Calculated properties

Crystal; Symmetry; Case; Theory; Remark; Result
Mn2Ru(CN)6; P-31m; -; r²SCAN; -; "root mean square atomic displacement (Mn, ∥ c, 298 K) 0.099 Å; rms displacement of Mn perpendicular to c at 298 K 0.097 Å; root mean square atomic displacement (Ru, ∥ c, 298 K) 0.070 Å; rms displacement of Ru perpendicular to c at 298 K 0.085 Å; root mean square atomic displacement (C, ∥ c, 298 K) 0.092 Å; rms displacement of C perpendicular to c at 298 K 0.102 Å"
Sc2Mo3O12 (scandium molybdate); No. 60; -; HSE06; -; "ε_inf 3.00; refractive index (RI) 1.73; Δn 0.030; sub-gap reflectivity R 0.072; electronic polarizability 29.5 Å³ per formula unit"
ordered InSe0.25S0.75; No. 31; electron transport; r²SCAN with spin–orbit coupling; The undoped crystal's own electrons and holes change the coefficient by 10 μV/K or more up to 10¹⁸ per cm³ at 900 K, and the second set's often at heavier doping and lower temperature too. Those values hang on the gap, and on giving electrons and holes the same relaxation time. r2SCAN usually makes a gap too narrow. HSE06 gives these bands a gap of 1.48 eV; "peak relaxation-time-normalized power factor at room temperature 3.3 ×10¹⁰ W/(m K² s); peak relaxation-time-normalized power factor at 600 K 9.4 ×10¹⁰ W/(m K² s); peak relaxation-time-normalized power factor at 900 K 19 ×10¹⁰ W/(m K² s)"
BaAg2TiS4; I222; holes; r²SCAN with spin–orbit coupling; The undoped crystal's own electrons and holes change the coefficient by 10 μV/K or more up to 10¹⁸ per cm³ at 600 K and up to 10¹⁹ at 900 K, and the second set's often at heavier doping and lower temperature too. Those values hang on the gap, and on giving electrons and holes the same relaxation time. r2SCAN usually makes a gap too narrow. HSE06 gives these bands a gap of 1.25 eV; "S (600 K, doping 1e+18 cm⁻³) 451 μV K⁻¹; S (600 K, doping 1e+19 cm⁻³) 272 μV K⁻¹; S (600 K, doping 1e+20 cm⁻³) 109 μV K⁻¹"
Bi2SeS2; R-3m; holes; r²SCAN with spin–orbit coupling; The undoped crystal's own electrons and holes change the coefficient by 10 μV/K or more up to 10¹⁹ per cm³ at 600 K and up to 10²⁰ at 900 K, and the second set's often at heavier doping and lower temperature too. Those values, of which some even have their sign reversed, hang on the gap, and on giving electrons and holes the same relaxation time. r2SCAN usually makes a gap too narrow. HSE06 gives these bands a gap of 0.62 eV; "peak relaxation-time-normalized power factor at room temperature 27 ×10¹⁰ W/(m K² s); peak relaxation-time-normalized power factor at 600 K 59 ×10¹⁰ W/(m K² s); peak relaxation-time-normalized power factor at 900 K 91 ×10¹⁰ W/(m K² s)"
In3AsSe3; No. 8; -; r²SCAN+rVV10 and r²SCAN; signs depend on the cell's orientation; "piezoelectric strain tensor component d31 2.2 pC/N; piezoelectric strain tensor component d32 -0.5 pC/N; piezoelectric strain tensor component d33 0.5 pC/N; piezoelectric strain tensor component d35 -5.2 pC/N"
AgAlSeS; No. 24; at 300 K; r²SCAN; -; "cubic anharmonic force as a percentage of the harmonic force at classical thermal displacements 21; percentage contribution of four-phonon processes to the scattering of heat-carrying phonons 32; wave-like tunneling share of κL in percent 22"
Lu2WO6; No. 19; -; r²SCAN; -; "centre of the most intense infrared absorption band 440 cm-1; intensity of the strongest infrared line 967 km/mol; infrared intensity sum 9348 km/mol; maximum polar LO phonon wavenumber 853 cm-1"
Lu2Cu2O5; No. 33; -; r²SCAN; -; "1D u_rms(Lu) at 0 K 0.030 Å; 1D u_rms(Cu) at 0 K 0.041 Å; 1D u_rms(O) at 0 K 0.054 Å"
tetragonal cadmium diphosphide; -; -; r²SCAN; signs depend on the cell's orientation; piezoelectric modulus e14 0.01 C/m2
SrZr4(PO4)6; No. 148; -; r²SCAN; -; "average on-site force constant of Sr 81 N/m; average on-site force constant of Zr 402 N/m; average on-site force constant of P 1018 N/m; average on-site force constant of O 350 N/m"
AgInGeSe4; No. 82; -; r²SCAN with spin–orbit coupling; -; carrier concentration n = p in the undoped material at 900 K 1.1e+16 cm⁻³